Calculated properties

According to r²SCAN, AgPt(CN)3 in Cc has an ε$_{∞}$ of 3.19, a lowest Γ-point optical vibrational wavenumber of 24 cm^-1 and a highest zone-centre phonon wavenumber with the longitudinal-optical (LO) correction of 2290 cm^-1.

At the DFT-LDA level, K$_{2}$W$_{4}$O$_{13}$ in P6 shows an ε$_{∞}$ of 5.15, a lowest Γ-point optical vibrational wavenumber of 36 cm^-1, a highest zone-centre phonon wavenumber with the longitudinal-optical (LO) correction of 993 cm^-1 and a mean polar phonon frequency of 98 cm^-1.

At the r²SCAN level, NaNbBr$_{3}$Cl$_{5}$ in P1 shows an ε$_{∞}$ of 4.04.

According to r²SCAN, ordered Hf$_{0.5}$Ti$_{0.5}$O$_{2}$ in P2/c has an ε$_{∞}$ of 5.39, a lowest Γ-point optical vibrational wavenumber of 97 cm^-1, a highest zone-centre phonon wavenumber with the longitudinal-optical (LO) correction of 817 cm^-1 and a mean polar phonon frequency of 149 cm^-1.

According to r²SCAN, KAsH2 in Imm2 has an ε$_{∞}$ of 3.30, a lowest Γ-point optical vibrational wavenumber of 85 cm^-1 and a highest zone-centre phonon wavenumber with the longitudinal-optical (LO) correction of 2133 cm^-1.

At the GGA-PBEsol level, CsLi2BN2 in I4/mmm shows an ε$_{∞}$ of 4.27, a lowest Γ-point optical vibrational wavenumber of 137 cm^-1, a highest zone-centre phonon wavenumber with the longitudinal-optical (LO) correction of 1708 cm^-1 and an inverse effective dielectric constant (1/ε$_{∞}$ − 1/ε_0) of 0.168.

At the r²SCAN level, KNaSO$_{4}$ in P3 shows an ε$_{∞}$ of 2.25, a frequency of the lowest-lying optical mode of 53 cm^-1, a highest zone-centre phonon wavenumber with the longitudinal-optical (LO) correction of 1248 cm^-1 and an inverse effective dielectric constant (1/ε$_{∞}$ − 1/ε_0) of 0.295.

At the r²SCAN level, K$_{8}$Li$_{6}$Be$_{6}$GeF$_{30}$ in P3 shows an ε$_{∞}$ of 1.83.

According to r2SCAN+U, WO$_{3}$ in R3c has an ε$_{∞}$ of 5.24, a lowest Γ-point optical vibrational wavenumber of 59 cm^-1 and a highest zone-centre phonon wavenumber with the longitudinal-optical (LO) correction of 1073 cm^-1. In the lab, WO3 (P21/c) shows an electronic permittivity of 5 (300 K).

According to r²SCAN, ScP$_{3}$O$_{9}$ in R3 has an ε$_{∞}$ of 2.15, a lowest Γ-point optical vibrational wavenumber of 61 cm^-1 and a highest zone-centre phonon wavenumber with the longitudinal-optical (LO) correction of 1323 cm^-1.

At the r²SCAN level, Na$_{2}$Be$_{4}$O$_{5}$ in Cm shows an ε$_{∞}$ of 2.62, a frequency of the lowest-lying optical mode of 73 cm^-1, a highest zone-centre phonon wavenumber with the longitudinal-optical (LO) correction of 1184 cm^-1 and an inverse effective dielectric constant (1/ε$_{∞}$ − 1/ε_0) of 0.251.

According to r²SCAN, alpha-LiBO$_{2}$ has an ε$_{∞}$ of 2.50, a frequency of the lowest-lying optical mode of 102 cm^-1, a highest zone-centre phonon wavenumber with the longitudinal-optical (LO) correction of 1604 cm^-1 and an inverse effective dielectric constant (1/ε$_{∞}$ − 1/ε_0) of 0.205.

At the HSE level, beta-Rb$_{2}$C$_{2}$O$_{4}$ shows an ε$_{∞}$ of 2.29, a lowest Γ-point optical vibrational wavenumber of 34 cm^-1 and a highest zone-centre phonon wavenumber with the longitudinal-optical (LO) correction of 1760 cm^-1.

According to GGA-PBEsol, Li3GaF6 in C2/m has an ε$_{∞}$ of 2.12, a lowest Γ-point optical vibrational wavenumber of -156 cm^-1 and a highest zone-centre phonon wavenumber with the longitudinal-optical (LO) correction of 631 cm^-1.

According to HSE, NaPb$_{2}$IO$_{6}$ in Fm$\bar{3}$m has an ε$_{∞}$ of 4.48, a lowest Γ-point optical vibrational wavenumber of -152 cm^-1 and a highest zone-centre phonon wavenumber with the longitudinal-optical (LO) correction of 784 cm^-1.

At the r²SCAN level, NdTiTaO6 in Pna21 shows an ε$_{∞}$ of 5.17, a lowest Γ-point optical vibrational wavenumber of 56 cm^-1, a highest zone-centre phonon wavenumber with the longitudinal-optical (LO) correction of 856 cm^-1 and a mean polar phonon frequency of 140 cm^-1.